Computed values

## substrate-free HfO₂ film with a thickness of 3 cation layers, cut parallel to the (111) plane of the polar Pca21 crystal, polar axis c, with 4 H2O taken up on each face per 45 Å² cell
r²SCAN on r²SCAN+rVV10 geometries results
remark: not checked against measurements
energy of the parent bulk crystal relative to the bulk monoclinic (P21/c) phase: 61.7 meV per cation

## substrate-free ZrO₂ film with a thickness of 8 cation layers, cut parallel to the (011) plane of the polar Pca21 crystal, polar axis c, with 3 × (O replaced by NH) on each face per 38 Å² cell
LDA on r²SCAN+rVV10 geometries results
remark: not checked against measurements
energy of the parent bulk crystal relative to the bulk monoclinic (P21/c) phase: 40.1 meV per cation

## substrate-free Hf₀.₅Zr₀.₅O₂ film with a thickness of 8 cation layers, cut parallel to the (011) plane of the polar Pca21 crystal, polar axis c, Hf and Zr in alternate planes, with 1 HF taken up on each face per 37 Å² cell
r²SCAN on r²SCAN+rVV10 geometries results
remark: not checked against measurements
energy of the parent bulk crystal relative to the bulk monoclinic (P21/c) phase: 54.6 meV per cation